DFT (r2SCAN) gives Pt6GeSi2 (Fmmm) a formation energy of -0.65 eV atom⁻¹.

revTPSS predicts that CaBiPO6 (P312) (remark: doubtful: it includes the strain energy of another functional's geometry) has a formation energy of -1.79 eV atom⁻¹.

PET-OMAD-S (machine-learned potential) gives Pb2SnZnS4 (Pm) a formation energy of -0.47 eV atom⁻¹.

SevenNet-0 (machine-learned potential) gives Cu2HPS4 (P1) a formation energy of -0.23 eV atom⁻¹.

vdW-DF-cx predicts that Y2Zn2Pb (P4/mbm) (remark: doubtful: it includes the strain energy of another functional's geometry) has a formation energy of -0.49 eV atom⁻¹.

PBEsol+D3 gives Li2BrI (P4/mmm) a formation energy of -1.84 eV atom⁻¹.

MS2 predicts that GeIn2S4 (C2/m) (remark: doubtful: it includes the strain energy of another functional's geometry) has a formation energy of -0.48 eV atom⁻¹.

DFT (LDA) predicts that ZnGa2GeO6 (P-6m2) has a formation energy of -1.75 eV atom⁻¹.

vdW-DF-cx gives Cd6S5Se (P31m) (remark: doubtful: it includes the strain energy of another functional's geometry) a formation energy of -0.72 eV atom⁻¹.

TPSS gives Ca2OSe (P4/nmm) (remark: doubtful: it includes the strain energy of another functional's geometry) a formation energy of -2.53 eV atom⁻¹.

hybrid DFT (HSE06) predicts that YSi2 (Fm-3m) has a formation energy of 0.27 eV atom⁻¹.

DFT (PBEsol) gives LuPdAl (Pnma) a formation energy of -0.88 eV atom⁻¹.

DFT (LDA) gives Mg2PbHg9S6Te6 (Cm) (remark: doubtful: it includes the strain energy of another functional's geometry) a formation energy of -0.26 eV atom⁻¹.

PET-MAD-S 1.6 (machine-learned potential) predicts that MgZrRuRh (P-43m) has a formation energy of -0.62 eV atom⁻¹.

hybrid DFT (HSE06) gives ZrPt6Ag (P4/mmm) (remark: doubtful: it includes the strain energy of another functional's geometry) a formation energy of -0.65 eV atom⁻¹.

TM predicts that AgAu2InSb2 (P-4m2) has a formation energy of 0.00 eV atom⁻¹.

RPA@r2SCAN gives MgIrLi2 (F-43m) (remark: doubtful: it includes the strain energy of another functional's geometry) a formation energy of -0.12 eV atom⁻¹.

r2SCAN+rVV10 gives C6H4F4I2N2 (P-1) (remark: doubtful: it includes the strain energy of another functional's geometry) a formation energy of -0.48 eV atom⁻¹.

DFT (PBEsol) predicts that Ba2Mg4GaSn3 (P-4m2) has a formation energy of -0.49 eV atom⁻¹.

rSCAN gives CoPdSn2 (P-3m1) (remark: doubtful: it includes the strain energy of another functional's geometry) a formation energy of -0.16 eV atom⁻¹.

hybrid DFT (HSE06) predicts that CsMgF3 (Pm-3m) (started as Pm-3m) has a formation energy of -3.28 eV atom⁻¹.

HSE06+D3(BJ) predicts that Ti2WS2Se4 (P3m1) (remark: doubtful: it includes the strain energy of another functional's geometry) has a formation energy of -1.01 eV atom⁻¹.

hybrid DFT (HSE06) gives KCd4Bi3 (P4/mmm) (remark: doubtful: it includes the strain energy of another functional's geometry) a formation energy of -0.15 eV atom⁻¹.

DFT (r2SCAN) predicts that SnFe3 (Pm-3m) has a formation energy of 0.07 eV atom⁻¹.